Calculated properties

A Zr-on-Hf substitution complexed with N at an interstitial site (Zr_Hf–N_i) in monoclinic hafnium dioxide (P21/c) (charge +3, atom: N with 3 O at 1.40 to 1.44 Å, 1 Zr at 2.36 Å and 2 Hf at 2.82 to 2.85 Å, part of the defect) was studied in HSE06 ΔSCF on r2SCAN geometries (remark: such values missed their lab check), where its core-level N 1s binding-energy shift (relative to N on O's site at charge -1) equals 9.83 eV.